Calculated properties

r2SCAN predicts that an In atom (with a share of the trapped electrons; neighbours O at 2.08, 2.16 and 2.22 Å; nearest metal In at 2.86 Å; 2.65 Å from the defect) at interstitial H (charge -1; as a hydroxyl; nearest metals Zn at 2.4 Å, In at 2.6 Å, In at 3.0 Å, Ga at 3.2 Å and Ga at 3.2 Å) in low-density amorphous InGaZnO4 (5.24 g/cm³) (remark: a learned potential made the glass; metals trap two of the electrons, and in HSE06 such forms are almost never as stable as charge +1; includes a lasting rearrangement of the glass) has a gain of s electrons in the atom's sphere (relative to the same atom without the defect) of 0.14.